First-principles data

## Ca5 Fe1 Mn7 O24 Sr3 in Cm
r2SCAN+U results
mean net atomic charge of Sr from Bader analysis: 1.61 e
mean net atomic charge of Ca from Bader analysis: 1.62 e
mean net atomic charge of Mn from Bader analysis: 2.02 e
mean net atomic charge of Fe from Bader analysis: 1.98 e
mean net atomic charge of O from Bader analysis: -1.21 e

## Nb2 Se9 in P-1
r2SCAN with spin–orbit coupling results
spin splitting ΔE_VB: 0.00 meV
linear spin-splitting coefficient for holes: 0.00 eV Å
spin splitting of the conduction band: 0.00 meV
spin-splitting coefficient α for conduction electrons: 0.00 eV Å

## In1 La6 Mg5 in Cmmm
r²SCAN results
real dielectric function ε_1(633 nm): -6.7
ε_2 at 633 nm: 19

## Co1 Ni1 Rh1 Ti1 in Pmmm
r²SCAN results
plasma energy ħω_p: 4.31 eV
root-mean-square Fermi velocity: 4.22 ×10⁵ m/s
bulk resistivity × electron mean free path: 12.0 ×10⁻¹⁶ Ω m²
minimum plasma frequency: 4.02 eV
largest intraband plasma frequency: 4.50 eV
ρλ along the most favorable axis: 11.3 ×10⁻¹⁶ Ω m²

## Al1 Co2 U2 in P4/mbm
r²SCAN results
ħω_p (intraband, unscreened): 2.64 eV
smallest eigenvalue of the unscreened plasma frequency tensor: 2.39 eV
lowest plasmon excitation energy: 16.00 eV
negative of the ratio of the real to the imaginary part of the permittivity at 633 nm: 0.03
total solar absorptance of an opaque surface: 37 %
luminous transmittance T_lum for a 10 nm thin film: 15 %

## Ca2 Ir5 Si2 Sn1 in P4/mbm
r²SCAN results
shortest Ir–Si bond length: 2.40 angstrom
shortest Ca–Si bond length: 2.79 angstrom
shortest Ir–Sn bond length: 2.82 angstrom

## Hf8 Ru1 Te6 in Pmmn
r²SCAN results
average Bader volume of Hf: 17.2 Å³
average Bader volume of Ru: 26.7 Å³
average Bader volume of Te: 35.9 Å³

## Cu10 Zn1 in C2/m
r²SCAN results
nearest-neighbour Cu–Cu distance: 2.52 angstrom
shortest Cu–Zn bond length: 2.55 angstrom

## γ-CuMoO4 in P-1
HSE results
computed minimum direct band gap: 3.43 eV

## Ag2 Ba1 F8 Ge1 in P2/m
r²SCAN results
shortest Ge–F bond length: 1.80 angstrom
shortest Ag–F bond length: 2.36 angstrom
shortest Ba–F bond length: 2.64 angstrom

## Cu1 Ga1 La2 in Pmmn
r²SCAN results
mean net atomic charge of La from Bader analysis: 1.12 e
mean net atomic charge of Cu from Bader analysis: -0.97 e
mean net atomic charge of Ga from Bader analysis: -1.27 e

## TiRhIn in P-62m
r²SCAN results
PDOS(E_F) of titanium 3d orbitals per eV per atom of Ti: 0.64
PDOS(E_F) of rhodium 4d orbitals per eV per atom of Rh: 0.16
PDOS(E_F) of indium 5s orbitals per eV per atom of In: 0.007
PDOS(E_F) of indium 5p orbitals per eV per atom of In: 0.19

## Ga1 Mg1 Rh4 Sc2 in P4/mmm
r²SCAN results
bulk modulus B: 159 GPa

## Ba2Au6ZnAl in R-3m
r²SCAN results
abs(C_Q) for Zn: 18.7 MHz
highest Zn NQR frequency: 5.60 MHz
electric field gradient V_zz at Al: 2.33 ×10²¹ V/m²
η of the EFG at Al: 0.00
abs(C_Q) for Al: 8.25 MHz
highest Al NQR frequency: 2.47 MHz

## LaYPtGa in Amm2
r²SCAN results
R at λ = 450 nm: 37 %
R at λ = 550 nm: 50 %
R at λ = 633 nm: 55 %
R at λ = 650 nm: 55 %

## Fr1 Ge1 H3 in Pmn2_1
r2SCAN+rVV10 shifted to the HSE06 gap results
refractive index along the a axis at 589 nm: 2.15
b-axis refractive index at 589 nm: 2.14
refractive index along the c axis at 589 nm: 2.16

## Ca3 Se4 Y1 in Cmmm
r2SCAN+rVV10 results
product of resistivity and electron mean free path along the least favourable axis: 33.4 ×10⁻¹⁶ Ω m²

## Cl6 Cs2 In1 La1 in P2_1/c
r2SCAN+rVV10 results
ΔH_f: -2.26 eV/atom

## Hf1 S5 Y2 in Cmcm
r2SCAN+rVV10 results
electric field gradient V_zz at Y: 2.21 ×10²¹ V/m²
η of the EFG at Y: 0.24
electric field gradient V_zz at Hf: 20.4 ×10²¹ V/m²
η of the EFG at Hf: 0.28
abs(C_Q) for Hf: 1665 MHz
highest Hf NQR frequency: 354 MHz

## Au6 Pd12 Sn1 in R-3
r²SCAN results
electron occupation of the 5p subshell per tin atom: 2.4
centroid of the occupied Sn 5p PDOS (E_F = 0): -4.13 eV

## As2 Fe1 O8 Tl1 in I-4m2
r2SCAN+U results
electron band mass: 4.60 mₑ

## 12R-Ba4ZrRu3O12
r²SCAN results
bulk modulus B: 132 GPa

## In1 Sn2 Y1 in P4/mmm
r²SCAN results
R at λ = 450 nm: 68 %
R at λ = 550 nm: 71 %
R at λ = 633 nm: 73 %
R at λ = 650 nm: 74 %

## La1 Nb2 O6 in C2/m
r²SCAN results
elastic stiffness constant C11: 169 GPa
elastic stiffness constant C12: 57.9 GPa
elastic stiffness constant C13: 97.8 GPa
elastic stiffness constant C22: 396 GPa
elastic stiffness constant C23: 85.9 GPa
elastic stiffness constant C33: 230 GPa